formula & symmetry & system & functional & remark & result \\
\hline
orthorhombic Ag₅Cu₄ intermetallic & Fmmm & (010) facet, 4.0 Å film & HSE06 hybrid DFT & - & electronic density of states near the Fermi level (within about 0.2 eV) 0.276 states/eV per atom \\
monoclinic Cd₃SSeTe & Cc & - & PET-OMat-S (machine-learned potential) & - & formation energy -0.6 eV/atom \\
triclinic ordered In₀.₅Al₁.₅BP₃ & P1 & neutral B monovacancy (site 2 of 2), 24-atom cell & r²SCAN+D4 & - & calculated largest energy gap near the Fermi level 0.415 eV; calculated energy of the lowest unoccupied state relative to the highest occupied state 0.000 eV \\
trigonal GaBNP & P3m1 & (112̄0) facet, 7.9 Å film & HSE12s+SOC & - & calculated direct band gap 2.201 eV \\
rhombohedral AgCuZn₂ intermetallic & R3̄m & (112̄0) facet, 4.1 Å film & vdW-DF-C09 & - & E_vac − E_F 3.7 eV \\
monoclinic Mo₃Al₈ intermetallic & C2/m & Fe-on-Mo substitution (12-fold site), 1 in 9 & r2SCAN meta-GGA & - & lattice parameter a 9.130 angstrom; lattice constant b 3.628 angstrom; lattice parameter c 10.04 angstrom; mean distance between the dopant and its 12 nearest neighbours 2.747 angstrom; relative change in mean atomic volume -0.557 % \\
orthorhombic Ag₂SnSe₃ (silver tin selenide) & Cmc2₁ & (010) facet, 11.0 Å film & DFT-LDA & - & ionization energy 5.6 eV \\
monoclinic BaTiAs₂O₈ & C2/m & Ge-on-As substitution, 1 in 8 & HSE06 hybrid DFT & doubtful: two programs disagree under PBEsol & substitutional energy 1.3 eV \\
monoclinic CoAl₂Si₂ (cobalt aluminum silicide) & C2/m & (010) facet, 3.7 Å film & HSE06 hybrid DFT & doubtful: it includes the strain energy of another functional's geometry & surface energy 1.6 J m⁻² \\
monoclinic BaCuSi₂P₃ & P2₁/m & La-on-Ba substitution, 1 in 6 & DFT (PBEsol) & - & substitutional energy 0.5 eV \\
Sn4Si4C3Ge5 & P1 & As substituting for Ge (site 1 of 5), 1 in 10 & HSE12s & - & electronic density of states near the Fermi level (within about 0.4 eV) 0.108 states/eV per atom \\
MgSb2F8 & C2/m & sheet, 2 layers & r²SCAN+D3(BJ) & - & calculated band gap 5.5 eV \\
tetragonal BaMnRhP₂ (barium manganese rhodium phosphide) & I4̄m2 & neutral P-on-Mn antisite defect, 25-atom cell & PBEsol+DMFT & - & maximum dynamically screened moment of a d shell in the paramagnetic state 0.499 μB; maximum instantaneous local moment of a d shell 2.022 μB \\
Fe8Pt & I4/mmm & (100) surface, 17.1 Å film & HISS & doubtful: it includes the strain energy of another functional's geometry & surface energy 1.5 J m⁻² \\
ThCuPO & P4/nmm & (100) surface, 5.8 Å film & HSEsol & doubtful: it includes the strain energy of another functional's geometry & surface energy 1.8 J m⁻² \\
tetragonal MgNiSi (magnesium nickel silicide) & I4/mmm & - & r²SCAN+rVV10+SOC & - & electronic density of states near the Fermi level (within about 0.4 eV) 0.494 states/eV per atom \\
monoclinic CoSeBr & C2/m & sheet, 2 layers & HISS & - & calculated direct band gap 2.550 eV; harmonic mean of the directional hole effective masses 1.900 m_0 \\
tetragonal La₉Ga₄ intermetallic & I4/m & (101) facet, 9.3 Å film & HSE06 hybrid DFT & - & E_vac − E_F 2.5 eV \\
FeCo3Ge & Cmcm & (001) surface, 5.9 Å film & PBEsol+DMFT & - & maximum dynamically screened moment of a d shell in the paramagnetic state 2.676 μB; maximum instantaneous local moment of a d shell 2.847 μB \\
tetragonal CaPdBN & P4/nmm & O-on-N substitution, 1 in 8 & r2SCAN meta-GGA & - & lattice parameter a 3.755 angstrom; lattice parameter c 7.596 angstrom; mean distance between the dopant and the closest atom 1.376 angstrom; relative change in mean atomic volume -0.469 % \\
monoclinic Pt₂NiCu₃ intermetallic & C2/m & - & DFT (PBEsol) & - & frequency of the lowest Γ-point optical mode (negative values denote imaginary frequencies) 90.81 1/cm \\
monoclinic CaLa₂HfO₆ (calcium lanthanum hafnium oxide) & P2₁/c & (010) facet, 11.9 Å film & HISS+SOC & - & ionization energy 6.7 eV \\
rhombohedral BaPdAg₂Ga₄ intermetallic & R3̄m & Li-on-Pd substitution, 1 in 4 & r2SCAN meta-GGA & - & lattice parameter a 4.414 angstrom; lattice parameter c 29.72 angstrom; mean distance between the dopant and its 8 nearest neighbours 2.870 angstrom; relative change in mean atomic volume 0.890 % \\
monoclinic AgCrTiS₄ (silver chromium titanium sulfide) & P2/m & Ni-on-Cr substitution, 1 in 4 & PET-OMat-S (machine-learned potential) & - & substitutional energy 1.4 eV \\
delta-gallium selenide & P6₃mc & sheet, 1 layer & r²SCAN+D3(BJ) & - & mean nearest-neighbour (NN) spacing 2.446 angstrom; thickness d from the bottommost to the topmost atom 4.756 angstrom; lattice parameter a 3.751 angstrom \\
L21 HfNi₂Al & - & - & HSE12s+SOC & - & electronic density of states near the Fermi level (within about 0.2 eV) 0.503 states/eV per atom; average Fermi velocity 4.723 10⁵ m/s \\
monoclinic Cd₂SnSi₂O₈ & C2/m & neutral interstitial O, 26-atom cell & B3LYP & - & calculated largest energy gap near the Fermi level 2.983 eV; calculated energy of the lowest unoccupied state relative to the highest occupied state 2.983 eV \\
LaPtPdAl2 & P4/nmm & neutral Al-on-Pt antisite, 30-atom cell & r²SCAN+SOC & - & electronic density of states near the Fermi level (within about 0.4 eV) 0.581 states/eV per atom \\
trigonal ordered Sn₀.₅Si₀.₃₇₅Ge₀.₁₂₅ & P3m1 & - & OFR2 & doubtful: it includes the strain energy of another functional's geometry & mixing energy relative to SnGe and SnSi in the P63/mmc structure 2.317 meV/atom \\
hexagonal titanium monosulfide (TiS) & P6̄m2 & Sn-on-Ti substitution, 1 in 18 & r2SCAN meta-GGA & - & electronic density of states near the Fermi level (within about 0.4 eV) 0.332 states/eV per atom \\
rhombohedral ordered Ir₃Te₇.₅Se₀.₅ & R3̄ & close pair & r2SCAN meta-GGA & - & minimum Se–Se separation 3.303 angstrom \\
triclinic ordered AlGaSe₀.₂₅S₀.₂₅Te₂.₅ & P1 & - & r2SCAN meta-GGA & - & formation energy -0.5 eV/atom \\